DFT results

AlP (Pbca), gap: HSE06, wavelength: 589, thickness: 500
functional: an independent-particle absorption spectrum (r2SCAN, shifted to HSE06's gap)
theoretical absorption onset relative to the band gap: 0.71 eV
refractive index at a wavelength of 589 nm: 2.87
birefringence value (Δn) at λ = 589 nm: 0.049
measured: AlP (zincblende, F-43m): refractive index = 3 (298 K)

GaNa3O5Si (Pna2_1), gap: HSE06, wavelength: 589, thickness: 500
functional: an independent-particle absorption spectrum (r2SCAN, shifted to HSE06's gap)
theoretical absorption onset relative to the band gap: 0.19 eV
refractive index at a wavelength of 589 nm: 1.60
birefringence value (Δn) at λ = 589 nm: 0.017

wadsleyite (Mg2O4Si), gap: HSE06, wavelength: 589, thickness: 500
functional: an independent-particle absorption spectrum (r2SCAN, shifted to HSE06's gap)
theoretical absorption onset relative to the band gap: 0.19 eV
refractive index at a wavelength of 589 nm: 1.67
birefringence value (Δn) at λ = 589 nm: 0.010
measured: refractive index = 1.702 (β, polycrystal, at 589 nm, mean index, very fine-grained pseudo-isotropic sample); Mg2O4Si (forsterite, Pnma): size of the birefringence = 0.035 (at 589 nm)

pyrochlore Hg2O7Ta2, gap: HSE06, wavelength: 589, thickness: 500
functional: an independent-particle absorption spectrum (r2SCAN, shifted to HSE06's gap)
theoretical absorption onset relative to the band gap: 0.62 eV
refractive index at a wavelength of 589 nm: 2.44
birefringence value (Δn) at λ = 589 nm: 0.000

Ca4Ni3O28P8V (P1), gap: own, wavelength: 589, thickness: 500
functional: r2SCAN+U
theoretical absorption onset relative to the band gap: 0.15 eV
theoretical Kane energy parameter of the lowest vertical band-to-band transition: 0.00 eV
refractive index at a wavelength of 589 nm: 1.74
birefringence value (Δn) at λ = 589 nm: 0.028

Mg2SSe (Pnma), gap: HSE06, wavelength: 589, thickness: 500
functional: an independent-particle absorption spectrum (r2SCAN, shifted to HSE06's gap)
theoretical absorption onset relative to the band gap: 0.12 eV
refractive index at a wavelength of 589 nm: 2.11
birefringence value (Δn) at λ = 589 nm: 0.022

GeO6Sn2 (P4_2/mnm), gap: HSE06, wavelength: 589, thickness: 500
functional: an independent-particle absorption spectrum (r2SCAN, shifted to HSE06's gap)
theoretical absorption onset relative to the band gap: 0.76 eV
refractive index at a wavelength of 589 nm: 1.97
birefringence value (Δn) at λ = 589 nm: 0.072

O2SrZn (Pnma), gap: HSE06, wavelength: 589, thickness: 500
functional: an independent-particle absorption spectrum (r2SCAN, shifted to HSE06's gap)
theoretical absorption onset relative to the band gap: 0.03 eV
refractive index at a wavelength of 589 nm: 1.94
birefringence value (Δn) at λ = 589 nm: 0.038